Formula & Space group & System & Functional & Remark & Result \\
\hline
reaction IrCl(CO)3* → IrCl(CO)2* + CO* on Si-terminated IrSi(011) (axes b < a < c) precovered with 7.6 Cl per nm² & - & lateral cell area: 1.57 nm² & harmonic transition-state theory on rev-vdW-DF2 & this method missed its lab check on clean surfaces' barriers; the layer rearranges into a higher form than its reference, and a lower one may exist; may be too fast, as any rise to the separated fragments isn't counted & log10(s$_r$) at 300 °C, with s$_r$ the reactive sticking coefficient without blocking by the layer -4.3 \\
CH$_3$CH$_2$OH(ads) → CH$_3$CHOH(ads) + H(ads) on Mo(110) at a C$_6$H$_6$ precoverage of 1.7 nm⁻² & - & lateral cell area: 1.75 nm² & optB88-vdW//rev-vdW-DF2 & the same calculation in rev-vdW-DF2 missed its lab check on clean surfaces' barriers & intrinsic activation energy of the surface step, from the adsorbed reactant 0.69 eV; reverse activation barrier from the separately adsorbed products 0.97 eV \\
ferroelectric LiTaO$_3$ & - & hafnium-for-tantalum substitution (Hf$_\text{Ta}$) & HSE & the carriers may be the host's own; a charge may not be stable & most positive stable charge state 3 e \\
RuH$_2$ + H → RuH + H$_2$ reaction with all species adsorbed on Al/Ru-terminated RuAl(110) & - & - & optB88-vdW//rev-vdW-DF2 & this method puts whole depositions too far uphill & reaction energy at infinite separation of the adsorbed species 0.29 eV \\
TiSi & Pnma & Br trapped at a vacancy of Si, Br next to 5 Ti and 2 Si, including the vacancy's formation, Br taken from HBr with release of H2, removed Si referred to the pure element & RPBE on rescaled r²SCAN geometries & not checked against measurements & dissolution energy neglecting zero-point vibrations 3.64 eV; dissolution energy with r2SCAN zero-point correction 3.66 eV \\
hydroxylated α-Al2O3(0001), with 15.3 bridging OH per nm² & - & C atom (in a molecule with no bond to the surface; bonded to 2 O and C) of intact adsorbed tBuCOOH, coverage 0.73 per nm² & r²SCAN ΔSCF on r²SCAN+rVV10 geometries & less sure, as electrons probably drifted into a level that the hole pulls down & C 1s binding energy (referenced to the vacuum level of the adsorbate-free surface, calibrated to one measured line) 293.11 eV \\
bare Cu(110) & - & surface Cu atom (bonded to 7 Cu, and to C and Co of the adsorbate; 0.1 Å above the adsorbate-free surface's top heavy atom; one of 3 alike) beside the adsorbed product of the step CoCp(CO)2 → Co(C5H5)(CO)* + CO*, coverage 0.93 per nm² & PBEsol ΔSCF on r²SCAN+rVV10 geometries & its lab check passed, but had no case like this; the product may have lower forms & Cu 2p3/2 binding energy (referenced to the Fermi level, calibrated to one measured line) 932.66 eV; XPS chemical shift of Cu 2p3/2 from the substrate component -0.15 eV \\
Ta & Im-3m & sheared along [-1-11] on (123), cell otherwise free to relax & r²SCAN & past the first instability in r2SCAN & relative change in shear-plane spacing at 17.5% shear strain 0.8 %; relative change in shear-plane spacing at 19.8% shear strain 1.0 %; relative change in shear-plane spacing at 21% shear strain 1.2 %; relative change in shear-plane spacing at 22.8% shear strain 1.3 %; relative change in shear-plane spacing at 24.5% shear strain 1.5 % \\
amorphous In-Ga-Zn oxide (In:Ga:Zn = 5:1:6) & - & O atom (neighbours Zn at 1.96 Å (which has 4 O), Zn at 2.13 Å (4 O), In at 2.17 Å (5 O), In at 2.30 Å (4 O); 2.91 Å from the defect) at an O vacancy with one H 2.4 Å away (charge 0; as H on metal; the missing O was bonded to 2 In and 2 Zn; the metals nearest to the vacant site are In at 1.8 Å, In at 2.0 Å, In at 2.5 Å, Zn at 2.5 Å and Zn at 2.8 Å) & HSE06 on r²SCAN geometries & not checked against measurements; a learned potential made the glass; it may ionize in a larger cell; this form is never the stable one in HSE06 & ¹⁷O isotropic hfcc -64.7 MHz; smallest-magnitude principal component of the oxygen-17 hyperfine interaction -54.5 MHz; intermediate-magnitude principal value of the ¹⁷O hyperfine tensor -54.7 MHz; principal value of A(¹⁷O) with the largest magnitude -84.8 MHz \\
β-Si$_3$N$_4$ & - & titanium-silicon pair (Ti$_\text{Si}$–Si$_\text{N}$), most stable geometry for each charge state & HSE & not checked against measurements & (+/0) donor level above the valence band 2.55 eV; linear pressure coefficient of ε(+1/0) − E$_{VBM}$ -81 meV/GPa; d(E$_C$ − E$_T$)/dp, +1/0 level 95 meV/GPa \\
beta-Ga$_2$O$_3$ & - & gallium-magnesium pair (Ga$_\text{i}$–Mg$_\text{Ga}$), most stable geometry for each charge state & HSE & not checked against measurements & ΔE$_f$ (q = 0) at a hydrostatic volume change ΔV/V$_0$ = -1.5% 408 meV; ΔE$_f$ (q = 0) at a hydrostatic volume change ΔV/V$_0$ = +1.5% -396 meV; strain-induced shift in formation energy under -2% in-plane biaxial strain on (001), charge state q = 0 310 meV; formation energy relative to the unstrained crystal at -1% strain under [100] uniaxial stress, defect charge 0 96 meV; formation energy relative to the unstrained crystal at +1% strain under [100] uniaxial stress, defect charge 0 -92 meV \\
a 3-atom Re cluster on bare InP(110) & - & lowest form found, including any reaction with the surface & GGA-PBEsol & the same calculation in r2SCAN+rVV10 missed its lab check; may include a change of the surface itself; an atom lies within the surface; it reacts with the surface, and a lower structure may well be missing & per-atom dissociation energy of the supported cluster into isolated adatoms 1.40 eV; energy per atom relative to the bulk metal 1.76 eV; binding energy per atom relative to free atoms (positive = bound) 7.03 eV \\
Si–N bond-breaking reaction between OH⁻ and a cluster mimicking silicon nitride (Si(NH$_2$)$_3$-NH$_2$) under aqueous conditions & - & etchant at 1 mol/L, no additional explicit waters, associative path & PBE0-D3(BJ)/SMD//B3LYP-D4 & this method missed its lab check; with so few waters the barrier may be far off; ωB97M-V's Si-N barriers are far below those from measured etch rates & activation free energy at 25 °C (largest rise from the reactants or any earlier minimum) 79.4 kJ mol⁻¹; log10(k$_{Eyring}$/s⁻¹) per bond at 25 °C with 1 mol/L etchant -1.1 \\
gaseous BMe2(tBu) & - & name: (tert-butyl)dimethylborane & binary-encounter-Bethe (BEB) theory on Hartree-Fock orbitals with an ωB97M-V threshold & this method missed its lab check & maximum total electron ionization cross section σ$_{max}$ 18.5 Å² \\
HfZrO4 & Pc & Al on Hf's site next to Y on Zr's site, polar orthorhombic phase, Hf and Zr in alternate (001) planes, charge -1, spin 1/2, about C1 symmetry, nucleus: Hf with 7 O at 2.02 to 2.37 Å, 2.37 Å from the atom with the most spin & r²SCAN on HSE06 geometries & this charge is never the stable one; the isotropic part lacks core polarization & isotropic hyperfine coupling constant of ¹⁷⁷Hf -12.5 MHz; dipolar ¹⁷⁷Hf hyperfine coupling constant T (A∥ = a$_{iso}$ + 2T) -0.36 MHz \\
Pca2_1 ZrO$_2$:(La,Sc) with 3.12% La and 3.12% Sc on the cation sublattice and 1.56% charge-compensating V_O on the O sublattice & - & σ = 0, Zr$_{30}$LaScO$_{63}$ SQS (one configuration), monodomain, direction 1 = longest axis, direction 3 = +P defined from the fluorite structure & LDA & not checked against measurements & elastic stiffness C$_{44}$ 83 GPa; elastic stiffness C$_{55}$ 85 GPa; elastic stiffness C$_{66}$ 116 GPa \\
W-substituted cubic SrTiO$_3$ (Pm-3m) ([W] = 6.2×10²⁰ cm⁻³, 3.7% of Ti sites) & - & periodically doped with neutral impurities, r2SCAN cell parameters from before doping, excluding SOC & r²SCAN & not checked against measurements & free electrons per dopant 2 \\
clean Ir(111) & - & ordered monolayer of the alcohol C12H26O (R-OH → RO* + ½ H2, R = dodecyl), areal density 4.49 nm⁻², 2-molecule supercell & BEEF-vdW on rev-vdW-DF2 geometries & not checked against measurements; a thicker slab probably binds a little more strongly & SAM formation energy per molecule vs the unfunctionalized surface and gas-phase precursor (negative if exothermic) -0.48 eV \\
homoepitaxial Ag adatom on Ag(110) & - & - & transition-state theory on r²SCAN+rVV10 & this method missed its lab check on barriers & k$_{hop}$ per path along the easiest direction (T = 25 °C) 1.8e+07 s⁻¹; k$_{hop}$ per path along the easiest direction (T = 100 °C) 1.8e+08 s⁻¹; k$_{hop}$ per path along the easiest direction (T = 250 °C) 2.5e+09 s⁻¹; k$_{hop}$ per path along the easiest direction (T = 400 °C) 1.1e+10 s⁻¹ \\
amorphous SiO$_2$ with one OH group per six Si atoms (Si$_{36}$O$_{75}$H$_6$ model) & - & reaction Si-OH + H2S → Si-SH + H2O of one molecule with one Si-OH bond, local environment of one typical 1.62 Å bond: 4 O around the attacked Si, 1 H and 1 Si on the leaving O, whose remaining bond makes 114° with that bond & transition-state theory on r²SCAN+rVV10 & not checked against measurements; the glass is a bond-switching model; the highest of 2 saddles; no tunnelling or back reaction & log10 of the pre-exponential factor in s⁻¹ at 25 °C, including the zero-point contribution 10.9; common logarithm of the rate constant in s⁻¹ at T = 400 °C, given a molecule neighboring the bond -2.9; log₁₀ of the pseudo-first-order rate constant per bond in s⁻¹, in equilibrium with gas at 1 bar and 400 °C -7.2; log10 of the pre-exponential factor in s⁻¹ at 400 °C, including the zero-point contribution 11.5; common logarithm of the rate constant in s⁻¹ at T = 900 °C, given a molecule neighboring the bond 3.4; log₁₀ of the pseudo-first-order rate constant per bond in s⁻¹, in equilibrium with gas at 1 bar and 900 °C -2.1 \\
amorphous In-Ga-Zn oxide (In:Ga:Zn = 1:4:1) & - & Ga atom (with a share of the trapped electrons; neighbours O at 1.91, 1.92 and 1.95 Å; nearest metal Zn at 2.41 Å; 1.73 Å from the defect) at an O vacancy holding one H (charge -1; as H on metal; the missing O was bonded to 2 Ga and 1 Zn; nearest metals Zn at 1.6 Å, Ga at 1.7 Å, Ga at 1.9 Å, Ga at 3.2 Å and Ga at 3.2 Å) & HSE06 on r²SCAN geometries & such values missed their lab check; a learned potential made the glass; metals trap two of the electrons, and in HSE06 such forms are almost never as stable as charge +1 & gallium-71 quadrupolar coupling C_Q -26.7 MHz; electric-field-gradient (EFG) asymmetry η 0.41 \\
α-cristobalite SiO2(101) with 4.9 single silanols per nm² & - & band of the rock of CH3 bonded to N (the 2nd highest in wavenumber of 3 such; 2 modes per cell) at the reacting site after the step O-Mo(NMe2)3* → O-MoH(NMe2)2* + MeN=CH2 (earlier: Mo(NMe2)4 binds at O-H and loses NMe2 as HNMe2), 1.6 nm² cell & rev-vdW-DF2 & such values missed their lab check in r2SCAN+rVV10; the product may have lower forms & mean harmonic wavenumber weighted by IR intensity 1096 cm-1 \\
zinc-blende ZnS(110), with one H2S for each top Zn, a third of them split into SH and H & - & recoil ejection of Zn(SH) from the surface, recoil: 10.83 eV to whole Zn(SH), direction: outward normal, Zn-S bonds to surface: 3, depth of group's Zn below highest atom: 2.71 Å, cell: 1.22 nm², temperature: 0 K, one trajectory & r²SCAN molecular dynamics & - & peak restoring force on the Zn(SH) group 2.47 eV/Å; outward normal displacement Δz of Zn(SH) at the force maximum 1.65 Å; polar emission angle of Zn(SH) on clearing the surface 55 °; lateral KE of the ejected Zn(SH) as it comes clear 0.85 eV; ro-vibrational KE of Zn(SH) upon detachment from the surface 0.34 eV; lattice kinetic energy as the departing Zn(SH) clears the slab 1.25 eV \\
3C-SiC & F-43m & hydrogen-aluminum pair (H$_\text{i}$–Al$_\text{Si}$), 3C polytype, charge 0, Cs symmetry, local vibrational mode: the 2nd highest of 3, a bend or wag of H across its bond to C & PBEsol at r²SCAN's lattice & - & harmonic wavenumber ν̃ 1436 cm-1 \\